Computed values

## AuRhO2 [P63/mmc], at 300 K
r2SCAN results
median MFP of heat-carrying phonons: 130 nm
median group velocity of heat-carrying phonons: 2.9 km s⁻¹
thermal-conductivity-weighted median phonon lifetime: 33 ps

## CrGeS3 [P21/m], at 300 K
r2SCAN+rVV10 results
median MFP of heat-carrying phonons: 41 nm
median group velocity of heat-carrying phonons: 3.0 km s⁻¹
thermal-conductivity-weighted median phonon lifetime: 12 ps

## In2Te4V [P-3m1, #164], temp. 300 K
r2SCAN+rVV10 results
median MFP of heat-carrying phonons: 56 nm
median group velocity of heat-carrying phonons: 1.6 km s⁻¹
thermal-conductivity-weighted median phonon lifetime: 36 ps

## Ba3MnSb2O9 [P-3m1], at 600 K
r2SCAN+U results
median MFP of heat-carrying phonons: 14 nm
median group velocity of heat-carrying phonons: 3.0 km s⁻¹
thermal-conductivity-weighted median phonon lifetime: 3.8 ps

## BMnO4Pb [Pnma, #62], temp. 600 K
r2SCAN+U results
median MFP of heat-carrying phonons: 7.9 nm
median group velocity of heat-carrying phonons: 1.8 km s⁻¹
thermal-conductivity-weighted median phonon lifetime: 4.7 ps

## AlB2-type chromium diboride, temp. 300 K
r2SCAN results
median MFP of heat-carrying phonons: 300 nm
median group velocity of heat-carrying phonons: 5.9 km s⁻¹
thermal-conductivity-weighted median phonon lifetime: 53 ps

## B2BaHfO6 [R-3c, #167], temp. 300 K
r2SCAN results
median MFP of heat-carrying phonons: 5.3 nm
median group velocity of heat-carrying phonons: 2.1 km s⁻¹
thermal-conductivity-weighted median phonon lifetime: 2.8 ps

## CoSnS [P21/c], at 600 K
r2SCAN results
median MFP of heat-carrying phonons: 68 nm
median group velocity of heat-carrying phonons: 3.2 km s⁻¹
thermal-conductivity-weighted median phonon lifetime: 19 ps

## BLiO4Si [I-4, #82], temp. 300 K
r2SCAN results
median MFP of heat-carrying phonons: 44 nm
median group velocity of heat-carrying phonons: 4.8 km s⁻¹
thermal-conductivity-weighted median phonon lifetime: 8.0 ps

## MgO6Pd3 [Cmmm, #65], temp. 300 K
r2SCAN results
median MFP of heat-carrying phonons: 110 nm
median group velocity of heat-carrying phonons: 3.6 km s⁻¹
thermal-conductivity-weighted median phonon lifetime: 25 ps

## Al3InSb4 [P-43m, #215], temp. 300 K
r2SCAN+rVV10 results
median MFP of heat-carrying phonons: 280 nm
median group velocity of heat-carrying phonons: 2.2 km s⁻¹
thermal-conductivity-weighted median phonon lifetime: 110 ps

## InLaS3 [P2_1/m, #11], temp. 600 K
r2SCAN+rVV10 results
median MFP of heat-carrying phonons: 12 nm
median group velocity of heat-carrying phonons: 2.1 km s⁻¹
thermal-conductivity-weighted median phonon lifetime: 5.9 ps

## ZrNI [R-3m], at 600 K
r2SCAN+rVV10 results
median MFP of heat-carrying phonons: 33 nm
median group velocity of heat-carrying phonons: 2.6 km s⁻¹
thermal-conductivity-weighted median phonon lifetime: 10 ps

## FeMgO4Rh [P4_122, #91], temp. 600 K
r2SCAN+U results
median MFP of heat-carrying phonons: 73 nm
median group velocity of heat-carrying phonons: 3.7 km s⁻¹
thermal-conductivity-weighted median phonon lifetime: 18 ps

## SnP2Se6 [R3], at 300 K
r2SCAN+rVV10 results
median MFP of heat-carrying phonons: 46 nm
median group velocity of heat-carrying phonons: 1.9 km s⁻¹
thermal-conductivity-weighted median phonon lifetime: 20 ps

## BiFeO6SrTi [R3, #146], temp. 300 K
r2SCAN+U results
median MFP of heat-carrying phonons: 46 nm
median group velocity of heat-carrying phonons: 3.0 km s⁻¹
thermal-conductivity-weighted median phonon lifetime: 9.9 ps

## MgTe2O5 [Pbcn], at 300 K
r2SCAN results
median MFP of heat-carrying phonons: 23 nm
median group velocity of heat-carrying phonons: 2.3 km s⁻¹
thermal-conductivity-weighted median phonon lifetime: 9.5 ps

## wurtzite-derived zinc titanium nitride, temp. 600 K
r2SCAN results
median MFP of heat-carrying phonons: 80 nm
median group velocity of heat-carrying phonons: 3.4 km s⁻¹
thermal-conductivity-weighted median phonon lifetime: 20 ps

## HfS4Sn [P2/m, #10], temp. 600 K
r2SCAN+rVV10 results
median MFP of heat-carrying phonons: 22 nm
median group velocity of heat-carrying phonons: 2.7 km s⁻¹
thermal-conductivity-weighted median phonon lifetime: 10 ps

## Bi2BrErO4 [P4/mmm, #123], temp. 300 K
r2SCAN results
median MFP of heat-carrying phonons: 34 nm
median group velocity of heat-carrying phonons: 2.1 km s⁻¹
thermal-conductivity-weighted median phonon lifetime: 16 ps

## Cu4S4Ti [I-42m, #121], temp. 600 K
r2SCAN results
median MFP of heat-carrying phonons: 31 nm
median group velocity of heat-carrying phonons: 2.6 km s⁻¹
thermal-conductivity-weighted median phonon lifetime: 9.5 ps

## CaNiPt3O8 [R-3m], at 300 K
r2SCAN+U results
median MFP of heat-carrying phonons: 110 nm
median group velocity of heat-carrying phonons: 3.3 km s⁻¹
thermal-conductivity-weighted median phonon lifetime: 27 ps

## tantalum pentoxide [C2/m, #12], temp. 600 K
r2SCAN results
median MFP of heat-carrying phonons: 6.3 nm
median group velocity of heat-carrying phonons: 4.1 km s⁻¹
thermal-conductivity-weighted median phonon lifetime: 1.6 ps

## hauerite (MnS2) [Pa-3], at 600 K
r2SCAN results
median MFP of heat-carrying phonons: 15 nm
median group velocity of heat-carrying phonons: 3.0 km s⁻¹
thermal-conductivity-weighted median phonon lifetime: 3.9 ps

## low-temperature NaO6Si2Ti pyroxene, temp. 300 K
r2SCAN+U results
median MFP of heat-carrying phonons: 21 nm
median group velocity of heat-carrying phonons: 3.8 km s⁻¹
thermal-conductivity-weighted median phonon lifetime: 5.2 ps

## kesterite Cu2GeTe4Zn, temp. 300 K
r2SCAN+rVV10 results
median MFP of heat-carrying phonons: 150 nm
median group velocity of heat-carrying phonons: 2.1 km s⁻¹
thermal-conductivity-weighted median phonon lifetime: 74 ps

## Cs4Ga2Se5 [P-1, #2], temp. 300 K
r2SCAN+rVV10 results
median MFP of heat-carrying phonons: 11 nm
median group velocity of heat-carrying phonons: 1.4 km s⁻¹
thermal-conductivity-weighted median phonon lifetime: 7.0 ps

## Ge4Sc5 [Pnma, #62], temp. 300 K
r2SCAN results
median MFP of heat-carrying phonons: 21 nm
median group velocity of heat-carrying phonons: 2.8 km s⁻¹
thermal-conductivity-weighted median phonon lifetime: 6.5 ps

## Br6HfV [P-31m, #162], temp. 300 K
r2SCAN+U+rVV10 results
median MFP of heat-carrying phonons: 35 nm
median group velocity of heat-carrying phonons: 2.6 km s⁻¹
thermal-conductivity-weighted median phonon lifetime: 13 ps

## PrRbS2 [R-3m, #166], temp. 300 K
r2SCAN+rVV10 results
median MFP of heat-carrying phonons: 24 nm
median group velocity of heat-carrying phonons: 2.1 km s⁻¹
thermal-conductivity-weighted median phonon lifetime: 11 ps

## SrAu2O4 [I41/a], at 600 K
r2SCAN results
median MFP of heat-carrying phonons: 37 nm
median group velocity of heat-carrying phonons: 2.3 km s⁻¹
thermal-conductivity-weighted median phonon lifetime: 14 ps

## AgIn2SbTe2 [I-4m2, #119], temp. 300 K
r2SCAN+rVV10 results
median MFP of heat-carrying phonons: 35 nm
median group velocity of heat-carrying phonons: 1.5 km s⁻¹
thermal-conductivity-weighted median phonon lifetime: 21 ps